{"compound": "CsKPo", "space_group": "#62", "method": "r2SCAN+rVV10", "energy above hull [meV/atom]": 0.0, "cohesive energy [eV/atom]": 2.52, "density [g/cm³]": 4.44, "formation energy with spin-orbit coupling [eV/atom]": -1.072}
{"compound": "KCd2MnBr8", "space_group": "P-1", "method": "r2SCAN+U+rVV10", "electron mass (at 18° from [1−11]) [m_e]": 1.6, "electron mass (at 12° from [110]) [m_e]": 9.0, "electron mass (at 9° from [1−1−1]) [m_e]": 24}
{"compound": "C12H11IN2S", "space_group": "Cc", "method": "r2SCAN+rVV10", "electrons per atom (filled shells, S 3p)": 3.7, "band centre from the valence band top (filled shells, S 3p) [eV]": -4.59, "electrons per atom (filled shells, I 5p)": 5.8, "band centre from the valence band top (filled shells, I 5p) [eV]": -0.23}
{"compound": "In10GaSn4", "space_group": "#87", "method": "r²SCAN", "nearest neighbours (In–Ga) [Å]": 2.94, "nearest neighbours (In–Sn) [Å]": 3.09}
{"compound": "Rb4Np3PuSe8", "space_group": "R-3m", "method": "r2SCAN+rVV10", "electrons per atom (filled shells, Pu 5f)": 5.3, "band centre from the valence band top (filled shells, Pu 5f) [eV]": -1.03, "electrons per atom (filled shells, Se 4p)": 4.7, "band centre from the valence band top (filled shells, Se 4p) [eV]": -2.86}
{"compound": "Hf3Mn4P4", "space_group": "#71", "method": "r²SCAN", "remark": "metallic, and in good metals electrons carry most of the heat", "bulk over shear modulus": 1.44, "longitudinal sound speed [km/s]": 5.29, "transverse sound speed [km/s]": 3.18, "mean sound speed [km/s]": 3.52, "Debye temperature [K]": 432, "minimum lattice thermal conductivity [W/(m K)]": 1.1}
{"compound": "Sc3Ir3Ge2B", "space_group": "P-62m", "method": "r²SCAN", "wavelength (dip in reflectance) [nm]": 440, "reflectance (dip in reflectance) [%]": 39}
{"compound": "Gd(NO3)(OH)2", "space_group": "#4", "method": "r2SCAN+rVV10 shifted to the HSE06 gap", "onset of direct absorption at 1 per μm [eV]": 5.61, "computed onset above band gap [eV]": 0.04, "onset of direct absorption at 10 per μm [eV]": 6.05, "direct absorption at 589 nm [per μm]": 0.00, "efficiency of an ideal solar cell 0.5 μm thick by direct absorption [%]": 0.0}
{"compound": "Ca4P6O19", "space_group": "#2", "method": "r²SCAN", "elastic constant (C45) [GPa]": 2.8, "elastic constant (C46) [GPa]": -3.6, "elastic constant (C56) [GPa]": 0.0}
{"compound": "La4GeSb2Se", "space_group": "#10", "method": "r2SCAN+rVV10", "band centre from the Fermi level (filled shells, Ge 4p) [eV]": -0.94, "electrons per atom (filled shells, Sb 5s)": 1.5, "band centre from the Fermi level (filled shells, Sb 5s) [eV]": -8.60, "electrons per atom (filled shells, Sb 5p)": 3.7, "band centre from the Fermi level (filled shells, Sb 5p) [eV]": -1.78, "electrons per atom (filled shells, Se 4p)": 4.6}
{"compound": "Pd2PtBi", "space_group": "#123", "method": "r²SCAN", "interband ε2 (0.5 eV)": 27, "interband ε2 (0.75 eV)": 19, "interband ε2 (1 eV)": 23, "interband ε2 (1.25 eV)": 17, "interband ε2 (1.5 eV)": 19, "interband ε2 (2 eV)": 46}
{"compound": "CrBr2", "space_group": "#12", "method": "r2SCAN+U+rVV10", "quadrupole coupling size (Br) [MHz]": 90.3, "highest NQR line (Br) [MHz]": 45.8}
{"compound": "LiMgPdSn-type MnFeNiGa", "method": "r²SCAN", "bulk modulus [GPa]": 137}
{"compound": "C16H8Fe3N2O8S2", "space_group": "#2", "method": "r2SCAN+rVV10", "energy of formation [eV/atom]": -0.38}
{"compound": "NiSi3P2", "space_group": "#1", "method": "r²SCAN", "resistivity times mean free path along worst axis [×10⁻¹⁶ Ω m²]": 442}
{"compound": "Pd6Cu5Ga", "space_group": "Cmmm", "method": "r²SCAN", "reflectance (450 nm) [%]": 55, "reflectance (550 nm) [%]": 61, "reflectance (633 nm) [%]": 65, "reflectance (650 nm) [%]": 65}